formula; symmetry; case; theory; remark; result
CsCaInBr6; P312; -; PET-OMat-S (machine-learned potential); without LO-TO splitting; highest phonon wavenumber at q = 0 (without LO–TO splitting) 202 cm-1
Mg6Cd2Zn4Te3S9; Pm; -; PBEsol; -; E_form -0.87 eV atom⁻¹
Ba3Sb2P; P-62m; -; PBEsol; -; "modulus of rigidity (Hill average) 15.86 GPa; VRH Young's modulus 41.15 GPa; elastic stiffness c11 51.28 GPa; elastic stiffness c12 27.36 GPa"
CrPS4; C2/m; arsenic substituting for phosphorus, sublattice concentration 1/6; r²SCAN; -; "net spin magnetisation per cell 18 μ_B; maximum site-projected spin moment 2.848 μ_B"
BaAuIn3; I4mm; -; PBEsol; -; average volume per atom 27.0 Å^3/atom
NaLi2AgI4(100) surface; I-42m; slab thickness = 16.5 Å; PET-MAD-S 1.6+D3(BJ) (machine-learned potential); -; surface energy per unit area 0.40 J m⁻²
Al4CO4; Cmc21; S substituting for O (site 2 of 3), 6.25% S; HSE12; -; "calculated width of the largest electronic gap close to EF 3.664 eV; calculated highest occupied to lowest unoccupied eigenvalue gap 3.664 eV"
φ-AgIn2; I4/mcm; (100) surface, 10.2 Å film; r²SCAN; -; E_vac − EF 3.95 eV
LiNbO2; P6_3/mmc; gold substituting for niobium, sublattice concentration 1/8; HSE06; -; "calculated highest occupied to lowest unoccupied eigenvalue gap 0.643 eV; net spin magnetisation per cell 2 μ_B; maximum site-projected spin moment 0.337 μ_B"
Pt4S4Se3Te; Pm; neutral sulfur vacancy (site 3 of 4), 24-atom host supercell; vdW-DF2; -; density of states N(E) averaged over approximately EF ± 0.4 eV 0.293 states/eV per atom
KCuSiC; P4mm; -; MS2; -; orientationally averaged effective hole mass (harmonic average) 0.835 mₑ
TaNb2Fe8Al; P3m1; neutral niobium vacancy (next to 1 Al, 12 Fe and 3 Ta), 36-atom host supercell; r²SCAN; -; "density of states N(E) averaged over approximately EF ± 0.4 eV 0.700 states/eV per atom; spin polarisation in the vicinity of the Fermi level 7.51 %; net spin magnetisation per cell 46.57 μ_B; maximum site-projected spin moment 2.471 μ_B"
BaTa2O6; P4/mmm; neutral O vacancy (4-fold site), 36-atom cell, from the pure elements; MS-PBEl; doubtful: it includes the strain energy of another functional's geometry; E_f 5.99 eV
Sr2OBr2; Ibam; phosphorus substituting for oxygen, sublattice concentration 1/6; mTASK; -; net spin magnetisation per cell 0.991 μ_B
Cs2PbSn2Te4(010) surface; C2/m; slab thickness = 8.8 Å; r2SCAN+rVV10; -; electron affinity 3.51 eV
TiPd2Sn; -; film, in (100) orientation,, film thickness ca. 8 Å, Miller indices {110} in the underlying tetragonal lattice, Rh substitution at the outermost Pd positions; r²SCAN; -; total magnetic moment per atom 0.17 μB per atom
Sr2TiO3F2; P4/nmm; -; r2SCAN+D3(BJ); -; average volume per atom 13.8 Å^3/atom
TaMoN2; P-3m1; (11-20) surface, 8.6 Å film; HSE06; -; E_vac − EF 3.56 eV
W2Mo2Co(010) surface; Cm; slab thickness = 4.7 Å; PBEsol; -; "density of states N(E) averaged over approximately EF ± 0.2 eV 1.278 states/eV per atom; spin polarisation in the vicinity of the Fermi level -13.03 %; maximum site-projected spin moment 0.882 μ_B"
Zn2Cd4S5Se; P1; -; optB88-vdW; doubtful: it includes the strain energy of another functional's geometry; E_form -0.77 eV atom⁻¹
Y2Sc2GaN5; R3m; neutral scandium vacancy (site 2 of 2), 30-atom simulation cell, with respect to the elemental phases; r²SCAN; -; E_f 10.28 eV
Ti6C5O; C2/m; neutral titanium vacancy (site 1 of 2), 36-atom host supercell; r²SCAN; -; "mean radial displacement of the defect's first coordination shell (positive outward) 0.079 angstrom; maximum host-atom displacement 0.104 angstrom"
TaMoCN; P-3m1; -; MS2; -; density of states N(E) averaged over approximately EF ± 0.4 eV 0.283 states/eV per atom
Fe3Pt(0001) surface; P6_3/mmc; slab thickness = 10.6 Å; PBEsol; doubtful; spin polarisation in the vicinity of the Fermi level -41.60 %